Formula, Space group, Case, Method, Nearest-neighbor distance averaged over all atoms [angstrom], Distance between the top and bottom atomic planes of the slab [angstrom], Minimum nearest-neighbour distance [angstrom]
Al1 Ir1 Ni1 Zr1(110) surface, F-43m, 8.8 Å film, DFT-r2SCAN, 2.599, 6.866, 2.525